DFT results

## Ti10Al3Sb3 in Fmm2, (010) surface
DFT-r2SCAN results
surface energy σ: 1.79 J/m2

## LiSr3RuO6 in R-3c, transition: Néel
HSE06 fit to orders, Monte Carlo results
Néel point from a fit to magnetic orders with the HSE06 hybrid functional: 42 K

## zincblende Ge0.5Si0.5 in No. 216
DFT-r2SCAN results
E_f: 0.01 eV per atom

## ε-Zn(OH)2
DFT-HSE06 results
calculated VBM–CBM gap: 4.93 eV

## Y2SiTe in No. 141
DFT-r2SCAN results
B_0: 64 GPa

## Cs3Fe2F9 in No. 194
r2SCAN+U results
volumetric mass density: 4.40 g/cc
energy above the lowest-energy combination of other phases: 0 meV/atom

## IrSn2 in Fm-3m, (110) surface
DFT-r2SCAN results
electron work function: 4.51 eV

## β-SnB4O7
DFT-r2SCAN results
net magnetization: 0.00 Bohr magnetons per atom